formula  space group  case  method  remark  surface energy [J/m2]
Mg5Pd4Sn  P4/mmm  (110) facet, 4.4 Å film  r2SCAN+D3(BJ)-ATM  doubtful: it includes the strain energy of another functional's geometry  1.2
In4AlN3P2  R3m  (11-20) facet, 7.3 Å film  r2SCAN meta-GGA  -  0.4